DFT results

Formula, Space group, Method, Result
Ca7CuPt2O12, C2, r2SCAN, elastic constant (C46) 10.4 GPa
Ba2FeZrO6, Fm-3m, r2SCAN+U, elastic constant (C11) 203 GPa; elastic constant (C12) 125 GPa; elastic constant (C44) 100 GPa
Pd2Al5, C2/c, r2SCAN, elastic constant (C44) 69.3 GPa; elastic constant (C55) 65.4 GPa; elastic constant (C66) 41.1 GPa; elastic constant (C15) 9.0 GPa; elastic constant (C25) 2.9 GPa; elastic constant (C35) 8.1 GPa
Cu3TaTe2S2, Cmm2, r2SCAN, elastic constant (C11) 97.5 GPa; elastic constant (C12) 21.7 GPa; elastic constant (C13) 20.3 GPa; elastic constant (C22) 68.8 GPa; elastic constant (C23) 16.2 GPa; elastic constant (C33) 75.6 GPa
Sc4GePSe2, P2/m, r2SCAN, elastic constant (C44) 69.9 GPa; elastic constant (C55) 69.7 GPa; elastic constant (C66) 59.7 GPa; elastic constant (C15) -15.6 GPa; elastic constant (C25) 15.4 GPa; elastic constant (C35) -0.1 GPa
MnGeO3, Pmma, r2SCAN+U, elastic constant (C44) 28.1 GPa; elastic constant (C55) 60.5 GPa; elastic constant (C66) 82.9 GPa
La2Pt3, Immm, r2SCAN, elastic constant (C11) 138 GPa; elastic constant (C12) 86.5 GPa; elastic constant (C13) 96.1 GPa; elastic constant (C22) 140 GPa; elastic constant (C23) 82.8 GPa; elastic constant (C33) 169 GPa
Zn2SnS4, P-42m, r2SCAN, elastic constant (C11) 70.5 GPa; elastic constant (C12) 32.1 GPa; elastic constant (C13) 41.9 GPa; elastic constant (C33) 74.9 GPa; elastic constant (C44) 43.8 GPa; elastic constant (C66) 34.5 GPa
Mg2(BO3)F, Pnma, r2SCAN, elastic constant (C44) 36.5 GPa; elastic constant (C55) 82.0 GPa; elastic constant (C66) 42.6 GPa
ScCl3·6H2O, P21/c, r2SCAN+rVV10, elastic constant (C44) 7.5 GPa; elastic constant (C55) 7.3 GPa; elastic constant (C66) 12.4 GPa; elastic constant (C15) 2.3 GPa; elastic constant (C25) 0.9 GPa; elastic constant (C35) -2.3 GPa
C5H15Cl2NPW, P-1, r2SCAN+rVV10, elastic constant (C11) 23.5 GPa; elastic constant (C12) 6.6 GPa; elastic constant (C13) 4.0 GPa; elastic constant (C22) 26.6 GPa; elastic constant (C23) 6.5 GPa; elastic constant (C33) 21.9 GPa
La7PBr12, R-3, r2SCAN+rVV10, elastic constant (C11) 37.3 GPa; elastic constant (C12) 11.8 GPa; elastic constant (C13) 15.6 GPa; elastic constant (C33) 26.7 GPa; elastic constant (C44) 16.9 GPa; elastic constant (C14) 8.3 GPa
LaRhGa, Pnma, r2SCAN, elastic constant (C11) 145 GPa; elastic constant (C12) 60.4 GPa; elastic constant (C13) 76.3 GPa; elastic constant (C22) 139 GPa; elastic constant (C23) 64.6 GPa; elastic constant (C33) 118 GPa
V2IrPd, P4/mmm, r2SCAN, elastic constant (C11) 417 GPa; elastic constant (C12) 55.7 GPa; elastic constant (C13) 152 GPa; elastic constant (C33) 367 GPa; elastic constant (C44) 128 GPa; elastic constant (C66) 56.1 GPa
La3Mg2Ni4, C2/m, r2SCAN, elastic constant (C46) -2.3 GPa
Na4Cr2O8·3H2O, Fdd2, r2SCAN, elastic constant (C44) 26.5 GPa; elastic constant (C55) 17.2 GPa; elastic constant (C66) 18.7 GPa
AgPd2(PO4)2, Fddd, r2SCAN, elastic constant (C44) 54.8 GPa; elastic constant (C55) 48.5 GPa; elastic constant (C66) 52.2 GPa
Sc2Pd9Ag, P4/mmm, r2SCAN, elastic constant (C11) 192 GPa; elastic constant (C12) 142 GPa; elastic constant (C13) 138 GPa; elastic constant (C33) 199 GPa; elastic constant (C44) 76.7 GPa; elastic constant (C66) 83.1 GPa
Cu2Mn3Sn(PO4)6, P1, r2SCAN+U, elastic constant (C24) 6.8 GPa; elastic constant (C25) -1.0 GPa; elastic constant (C26) 28.9 GPa; elastic constant (C34) 6.3 GPa; elastic constant (C35) -12.2 GPa; elastic constant (C36) 15.1 GPa
SrRhSb, P21/c, r2SCAN+rVV10, elastic constant (C11) 91.1 GPa; elastic constant (C12) 34.9 GPa; elastic constant (C13) 41.5 GPa; elastic constant (C22) 75.3 GPa; elastic constant (C23) 56.2 GPa; elastic constant (C33) 87.9 GPa
VCrCoIr, Pmmm, r2SCAN, elastic constant (C11) 323 GPa; elastic constant (C12) 176 GPa; elastic constant (C13) 238 GPa; elastic constant (C22) 285 GPa; elastic constant (C23) 113 GPa; elastic constant (C33) 322 GPa
Ni2GaSeS2, P1, r2SCAN, elastic constant (C11) 120 GPa; elastic constant (C12) 55.6 GPa; elastic constant (C13) 38.0 GPa; elastic constant (C22) 120 GPa; elastic constant (C23) 51.4 GPa; elastic constant (C33) 129 GPa
CaCrO(PO4), C2/c, r2SCAN+U, elastic constant (C46) 30.9 GPa
FeHfSbO6, P42nm, r2SCAN+U, elastic constant (C11) 271 GPa; elastic constant (C12) 179 GPa; elastic constant (C13) 148 GPa; elastic constant (C33) 431 GPa; elastic constant (C44) 103 GPa; elastic constant (C66) 202 GPa